Computed values

rev-vdW-DF2//r²SCAN+rVV10 predicts that F-adsorbed diamond(100) (θ = 15.8 F/nm², clean starting surface: 2×1, symmetric dimers) (lateral cell area of 1.01 nm²) (remark: r2SCAN+rVV10 missed its lab check on level shifts; r2SCAN+rVV10's magnetism here may be an artefact) has a vacuum level shift relative to the unmodified surface, referenced to the electrostatic potential deep in the slab of 1.39 eV.